First-principles data

compound, space group, system, method, remark, total magnetic moment per atom [μ_B/atom]
NpTe, Fm-3m, "(110) surface, 6.5 Å film", PBEsol+SOC, doubtful, 2.1
ErAg₂In, Fm3̄m, -, DFT-PBEsol, -, 0.6